Crystal; Space group; observed; Method; Remark; Result
C2H8AgAsF6N2; No. 62; -; r2SCAN+rVV10; -; "average volume of silver atoms by Bader partitioning 22.4 Å³; average volume of carbon atoms by Bader partitioning 7.5 Å³; average volume of arsenic atoms by Bader partitioning 5.0 Å³; average volume of nitrogen atoms by Bader partitioning 12.6 Å³; average volume of hydrogen atoms by Bader partitioning 5.1 Å³; average volume of fluorine atoms by Bader partitioning 15.3 Å³"
SrRh2Bi2; P21/m; -; DFT-r2SCAN; -; cell volume per atom 24.2 Å3/atom
SnAu6Ca2; No. 164; -; DFT-r2SCAN; -; ρλ figure of merit along the worst transport axis 25.7 ×10⁻¹⁶ Ω m²
rock-salt HfC; -; Debye temperature = 552 K (NaCl type, from elastic constants); DFT-r2SCAN; metallic, and in good metals electrons carry most of the heat; "electronic thermal conductivity from the Wiedemann–Franz law at room temperature 56 W m⁻¹ K⁻¹; Pugh's ratio B/G 1.26; longitudinal elastic wave velocity (v_l) 6.32 km/s; shear wave velocity 3.93 km/s; v_m 4.33 km/s; Θ_D 555 K; lower limit of lattice thermal conductivity 1.5 W m⁻¹ K⁻¹"
RbTaSBr4; C2; -; DFT-HSE06; -; "computed direct gap E_g^dir 3.10 eV; computed electronic band gap E_g with SOC included 2.87 eV; computed direct gap E_g,dir with spin-orbit coupling included 3.05 eV"
Zn2PdCl6; C2/c; -; r2SCAN+rVV10; -; "distance between the nearest zinc and chlorine atoms 2.25 Å; distance between the nearest palladium and chlorine atoms 2.30 Å"
Ti4C2P; No. 63; -; DFT-r2SCAN; -; "interband part of Im ε(ω) at a photon energy of 0.5 eV 47; interband part of Im ε(ω) at a photon energy of 0.75 eV 48; interband part of Im ε(ω) at a photon energy of 1 eV 38; interband part of Im ε(ω) at a photon energy of 1.25 eV 26; interband part of Im ε(ω) at a photon energy of 1.5 eV 21; interband part of Im ε(ω) at a photon energy of 2 eV 14"
RbAu(IO3)4; C2; -; r2SCAN shifted to the HSE06 gap; -; "direct absorption edge (α = 1 μm⁻¹) 3.76 eV; computed absorption edge offset above E_g 0.02 eV; direct absorption edge (α = 10 μm⁻¹) 3.92 eV; absorption coefficient at 589 nm from direct transitions 0.00 per μm; limiting efficiency of a 0.5-micrometre-thick solar cell based on the direct absorption spectrum 0.4 %"